Simulation summary

Task: estimate the MACE-MPA-0 (machine-learned potential) result for ordered MgSe₀.₂₅Te₀.₇₅ (space group P-4m2) (+1.5% biaxial strain in the (100) plane, other dimensions held).
Answer: energy relative to the unstrained cell 3.896 meV/atom and mean in-plane stress, positive in tension 1.239 GPa

Task: estimate the PBE result for Cs₂Na₂O₅Sb₂ (space group Cm) (+2% biaxial strain in the (010) plane, other dimensions held).
Answer: energy relative to the unstrained cell 1.708 meV/atom and mean in-plane stress, positive in tension 0.637 GPa